Computed values

Q: What does PBE+D4 give for buetschliite (C2CaK2O6) (-3% biaxial strain in the (0001) plane)?
A: The electron effective mass m* is 0.83 m_e.

Task: estimate the DFT (LDA) result for InLuO8Ta2 (space group P2) (+3% biaxial strain in the (001) plane).
Answer: electron effective mass m* 2.19 m_e

Q: What does rev-vdW-DF2 give for AgF4Sc (space group R-3m) (on the lattice of NaScF4)?
A: The electron effective mass m* is 0.58 m_e.

Task: estimate the RPBE result for NaPSn (space group P6_3mc) (+2% biaxial strain in the (10-10) plane).
Answer: electron effective mass m* 0.28 m_e

Q: What does DFT-PBEsol give for Sr2HgCrS4 (space group P4/mmm) (remark: doubtful)?
A: The electron effective mass m* is 0.52 m_e.

Task: estimate the DFT-PBEsol result for Li2O6TaV (space group R3) (on the lattice of Li2TaNbO6) (remark: doubtful).
Answer: electron effective mass m* 2.15 m_e

Task: estimate the DFT-PBEsol result for Cd3S2Se (space group R3).
Answer: electron effective mass m* 0.09 m_e

Q: What does rev-vdW-DF2 give for PbMgSe2 (space group P3m1) (on the lattice of PbCdSe2) (remark: doubtful)?
A: The electron effective mass m* is 0.47 m_e.

Task: estimate the DFT (LDA) result for MgZn4O5 (space group I-4m2) (-4.5% biaxial strain in the (100) plane).
Answer: electron effective mass m* 0.17 m_e

Q: What does DFT-PBE give for CdMn3Se4 (space group P3m1) (remark: doubtful: the gap is so narrow that the bands may be inverted)?
A: The electron effective mass m* is 0.05 m_e.

Q: What does DFT-PBEsol give for InN2Sc (space group P3m1)?
A: The electron effective mass m* is 0.20 m_e.

Q: What does DFT-PBEsol give for magnesium metasilicate (MgSiO3) (space group Cm) (at 2.5 GPa)?
A: The electron effective mass m* is 0.38 m_e.

Q: What does DFT-PBEsol give for Al4As3Sb (space group Cm) (+4.5% biaxial strain in the (010) plane) (remark: doubtful: the gap is so narrow that the bands may be inverted)?
A: The electron effective mass m* is 0.07 m_e.

Task: estimate the PBE+D3(BJ) result for H2LiO2P (space group C2/m) (remark: doubtful).
Answer: electron effective mass m* 1.10 m_e

Task: estimate the PBE+D4 result for AlO6SbSr2 (space group Fm-3m) (at 20 GPa).
Answer: electron effective mass m* 0.36 m_e

Q: What does DFT-PBEsol give for TiGeO4 (space group R-3m) (remark: doubtful)?
A: The electron effective mass m* is 3.05 m_e.